{"compound": "RbS2AtO8", "space_group": "C2/m", "method": "r²SCAN", "electron mass (along b) [m_e]": 0.96, "electron mass (at 7° from the normal to the ab plane) [m_e]": 29}